First-principles data

MgHg2ZnTe4 (R3m)
functional: HISS
calculated band-gap energy: 1.26 eV

InGa3S2Se4 (P1)
functional: SevenNet-0+D3(BJ) (machine-learned potential)
Hill-averaged shear modulus G<sub>H</sub>: 16.40 GPa
VRH Young's modulus: 42.63 GPa
ω<sub>max</sub>(Γ) of the simulation cell: 364.4 1/cm
energy relative to the composition-weighted average of Ga<sub>2</sub>SSe<sub>2</sub> and In<sub>2</sub>SSe<sub>2</sub> in their Imm2 forms: 4.199 meV atom⁻¹
Voigt-Reuss-Hill Poisson ratio ν<sub>VRH</sub>: 0.300
polycrystalline longitudinal sound velocity: 3.454 km s⁻¹